Compound	System	Method	Remark	¹⁷O quadrupolar coupling constant C_Q [MHz]	η (EFG)
amorphous InGaZnO₄	O atom (bonded to 2 Ga and 1 Zn; 3.45 Å from the defect) at an O vacancy (charge +2; the missing O was bonded to 1 In and 2 Ga; nearest metals Ga at 1.9 Å, Ga at 2.2 Å, In at 2.3 Å, Zn at 2.8 Å and Zn at 2.9 Å)	r²SCAN	such values missed their lab check; a learned potential made the glass	4.40	0.34